Calculated properties

Al on Si's site in 4H-SiC (space group P63mc) (4H polytype, hexagonal (h) Si site, charge -1, no free-carrier scattering, 1e20 defects/cm³, averaged over directions) was studied in r²SCAN + T-matrix and Boltzmann transport (remark: this method missed its lab check on dopants that give free carriers; the defect's scattering is probably a little low), where its phonon thermal conductivity kph at 300 K for a Casimir length of 20 nm equals 30.6 W m⁻¹ K⁻¹, its phonon thermal conductivity kph at 300 K for a Casimir length of 100 nm equals 84.6 W m⁻¹ K⁻¹ and its phonon thermal conductivity kph at 300 K for a Casimir length of 1000 nm equals 204 W m⁻¹ K⁻¹.